DFT results

Within rev-vdW-DF2, a single W adatom on a MoSe₂ monolayer (remark: the same calculation in r2SCAN+rVV10 missed its lab check on metal adatoms; the adatom is metastable, as it's lower once it enters or rearranges the surface) is found to have an adsorption energy relative to the free atom (negative = bound) of -1.736 eV. ion-pair production in the gas phase (e + Zn(SiH₃)₂ → Zn(SiH₃)⁺ + SiH₃⁻ + e) was studied in CCSD(T)//ωB97X-D3(BJ) (remark: not checked against measurements), where its thermochemical threshold at 0 K equals 8.35 eV.